ordered Ge₀.₂₅Si₀.₇₅ [Pmn2₁, orthorhombic] by MACE-MPA-0 (machine-learned potential) → lowest ω_opt(Γ) (< 0 if imaginary) 102.3 cm⁻¹
NbTa2O6 [P-3m1] by DFT (PBE) → lowest ω_opt(Γ) (< 0 if imaginary) -212.4 cm⁻¹
cubic perovskite lanthanum aluminium oxide, -1.5% [111] uniaxial strain by DFT (PBEsol) → lowest ω_opt(Γ) (< 0 if imaginary) 147.4 cm⁻¹
MoNi intermetallic [P4/mmm, tetragonal], biaxially strained by -0.8% in the (001) plane by r2SCAN meta-GGA → lowest ω_opt(Γ) (< 0 if imaginary) 182.7 cm⁻¹
ordered CdS₀.₅Se₀.₅ [P-4m2, tetragonal], -1% [100] uniaxial strain by PBEsol+D3 → lowest ω_opt(Γ) (< 0 if imaginary) 40.93 cm⁻¹
L10 FeNi, sheared by +5.4% between the [110] and [001] axes by DFT (PBEsol) → lowest ω_opt(Γ) (< 0 if imaginary) 201.1 cm⁻¹
CdHgSTe [R3m, rhombohedral] by PET-OMat-S (machine-learned potential) → lowest ω_opt(Γ) (< 0 if imaginary) 14.89 cm⁻¹
Al2SeS [P3m1], -0.8% biaxial strain in the (0001) plane by PBE+D3(BJ) → lowest ω_opt(Γ) (< 0 if imaginary) 22.35 cm⁻¹
2H-metallic silver by PBE+D4 → lowest ω_opt(Γ) (< 0 if imaginary) 72.33 cm⁻¹
ZnAl₂ intermetallic [P-3m1, trigonal], biaxially strained by -1% in the (0001) plane by DFT (PBE) (remark: doubtful: the k-mesh, or the interpolation on it, may be too coarse) → lowest ω_opt(Γ) (< 0 if imaginary) 88.06 cm⁻¹
4H-germanium [P6₃/mmc, hexagonal] by CHGNet 0.3.0 (machine-learned potential) → lowest ω_opt(Γ) (< 0 if imaginary) 21.22 cm⁻¹
2H delafossite copper indium oxide, biaxially strained by -3% in the (0001) plane by PBE+D3(BJ) → lowest ω_opt(Γ) (< 0 if imaginary) 26.09 cm⁻¹
thallium lanthanum lutetium sulfide Tl₂LaLuS₄ [C2/m, monoclinic] by MACE-MPA-0 (machine-learned potential) → lowest ω_opt(Γ) (< 0 if imaginary) 34.41 cm⁻¹
BaTiO3 [Amm2], +1.5% biaxial strain in the (001) plane by DFT (PBE) → lowest ω_opt(Γ) (< 0 if imaginary) -171.0 cm⁻¹, ⟨ε∞⟩ 5.513, directionally averaged long-wavelength refractive index 2.348; vs experiment: unstrained BaTiO3 (P4mm): electronic permittivity = 5.76 (approximate, square of visible refractive index 2.4); unstrained BaTiO3 (orthorhombic, Amm2): refractive index = 2.395 (at 589 nm, least principal value)
INaSiSr₂ [P4mm, tetragonal], +1% [001] uniaxial strain by r2SCAN meta-GGA → lowest ω_opt(Γ) (< 0 if imaginary) 45.27 cm⁻¹
hafnium tungsten molybdenum nitride HfWMo₂N₄ [P2/m, monoclinic] by SevenNet-l3i5 (machine-learned potential) → lowest ω_opt(Γ) (< 0 if imaginary) -94.37 cm⁻¹